Calculated properties

A (0001)-oriented surface of GaHf3N2 in P63/mmc (slab: large) was studied in r²SCAN, where its energy of oxygen adsorption with the regularized-restored SCAN (r²SCAN) functional equals -3.94 eV.
Within r²SCAN, a (10-11)-oriented surface of RbTiSe2 in R-3m (slab: large) is found to have an energy of oxygen adsorption with the regularized-restored SCAN (r²SCAN) functional of -1.284 eV, a r2SCAN E_ad(OOH) of 2.10 eV and a r²SCAN adsorption energy difference ΔE_O − ΔE_OOH of -3.38 eV.
The (0001) surface of Ru2Pt in P63/mmc was studied in r²SCAN, where its energy of oxygen adsorption with the regularized-restored SCAN (r²SCAN) functional equals -0.74 eV, its r2SCAN E_ad(CO) equals -2.01 eV and its r²SCAN adsorption energy difference ΔE_O − ΔE_CO equals 1.266 eV.
A (11-20)-oriented surface of Mn3FeSi4 in R3 (slab: large) was studied in r²SCAN, where its energy of oxygen adsorption with the regularized-restored SCAN (r²SCAN) functional equals -0.911 eV.
A (210)-oriented surface of ScPtSi in Pnma (slab: large) was studied in r²SCAN, where its energy of oxygen adsorption with the regularized-restored SCAN (r²SCAN) functional equals -2.53 eV.
A (011)-oriented surface of BaIn2 in Imma was studied in r²SCAN, where its energy of oxygen adsorption with the regularized-restored SCAN (r²SCAN) functional equals -0.57 eV.
Within r²SCAN, a (112)-oriented surface of Fe3B4 in Immm is found to have an energy of oxygen adsorption with the regularized-restored SCAN (r²SCAN) functional of -0.76 eV, an energy of nitrogen adsorption with the regularized-restored SCAN (r²SCAN) functional of -0.65 eV and an E_ads(N) − E_ads(O) (r2SCAN) of 0.111 eV.
Within r²SCAN, a (10-13)-oriented surface of Mn2Fe3Al4 in P-3m1 is found to have an energy of oxygen adsorption with the regularized-restored SCAN (r²SCAN) functional of -1.535 eV.
Within r²SCAN, the (001) surface of DyFeSi in P4/nmm is found to have an energy of oxygen adsorption with the regularized-restored SCAN (r²SCAN) functional of -1.77 eV, an energy of nitrogen adsorption with the regularized-restored SCAN (r²SCAN) functional of -1.38 eV and an E_ads(N) − E_ads(O) (r2SCAN) of 0.387 eV.
A (11-20)-oriented surface of MgZn2-type ZrOs2 (slab: large) was studied in r²SCAN, where its energy of oxygen adsorption with the regularized-restored SCAN (r²SCAN) functional equals -2.30 eV.
A (11-20)-oriented surface of MgNb2Ru3 in P-3m1 (slab: large) was studied in r²SCAN, where its energy of oxygen adsorption with the regularized-restored SCAN (r²SCAN) functional equals -1.851 eV.
CaRh3Ga2 in P6/mmm was studied in r²SCAN, where its energy of oxygen adsorption with the regularized-restored SCAN (r²SCAN) functional equals -1.06 eV, its energy of carbon adsorption with the regularized-restored SCAN (r²SCAN) functional equals 1.09 eV and its E_ads(C) − E_ads(O) (r2SCAN) equals 2.154 eV.
Within r²SCAN, a (112)-oriented surface of Ni3Cu in I4/mmm is found to have an energy of oxygen adsorption with the regularized-restored SCAN (r²SCAN) functional of -0.05 eV, an energy of carbon adsorption with the regularized-restored SCAN (r²SCAN) functional of 2.12 eV and an E_ads(C) − E_ads(O) (r2SCAN) of 2.169 eV.
A (112)-oriented surface of BaAl4 in I4/mmm was studied in r²SCAN, where its energy of oxygen adsorption with the regularized-restored SCAN (r²SCAN) functional equals -2.22 eV.
A (110)-oriented surface of quadruple perovskite Cu3Mn4ThO12 was studied in r²SCAN, where its energy of oxygen adsorption with the regularized-restored SCAN (r²SCAN) functional equals 1.256 eV, its r2SCAN E_ad(OOH) equals 2.79 eV and its r²SCAN adsorption energy difference ΔE_O − ΔE_OOH equals -1.53 eV.
Within r²SCAN, a (0001)-oriented surface of Lu3TlC2 in P63/mmc is found to have an energy of oxygen adsorption with the regularized-restored SCAN (r²SCAN) functional of -2.52 eV.
Within r²SCAN, the (221) surface of Fe5Ir3 in Cmmm is found to have an energy of oxygen adsorption with the regularized-restored SCAN (r²SCAN) functional of -0.84 eV, a r2SCAN E_ad(CO) of -2.39 eV and a r²SCAN adsorption energy difference ΔE_O − ΔE_CO of 1.548 eV.
A (100)-oriented surface of SrPd6HgBi4 in P-1 (slab: large) was studied in r²SCAN, where its energy of oxygen adsorption with the regularized-restored SCAN (r²SCAN) functional equals 0.514 eV, its r2SCAN E_ad(OOH) equals 2.66 eV and its r²SCAN adsorption energy difference ΔE_O − ΔE_OOH equals -2.15 eV.
Within r²SCAN, a (001)-oriented surface of MnFe2Co3 in P4/mmm is found to have an energy of oxygen adsorption with the regularized-restored SCAN (r²SCAN) functional of -1.33 eV, an energy of nitrogen adsorption with the regularized-restored SCAN (r²SCAN) functional of -1.39 eV and an E_ads(N) − E_ads(O) (r2SCAN) of -0.057 eV.
The (011) surface of orthorhombic Fe3B in Pnma (slab: large) was studied in r²SCAN, where its energy of oxygen adsorption with the regularized-restored SCAN (r²SCAN) functional equals -0.879 eV.
Within r²SCAN, CuGe2As3 in Cc (remark: +0.56 eV on another face) is found to have an energy of oxygen adsorption with the regularized-restored SCAN (r²SCAN) functional of 0.808 eV.
The (0001) surface of Zr4AlN2 in P63/mmc (slab: large) was studied in r²SCAN, where its energy of oxygen adsorption with the regularized-restored SCAN (r²SCAN) functional equals -3.642 eV.
Within r²SCAN, the (101) surface of TaCoSi in Pnma (slab: large) is found to have an energy of oxygen adsorption with the regularized-restored SCAN (r²SCAN) functional of -2.499 eV.
A (11-2)-oriented surface of Pd7Te3 in C2/m was studied in r²SCAN, where its energy of oxygen adsorption with the regularized-restored SCAN (r²SCAN) functional equals 1.71 eV, its r2SCAN E_ad(CO) equals -1.59 eV and its r²SCAN adsorption energy difference ΔE_O − ΔE_CO equals 3.308 eV.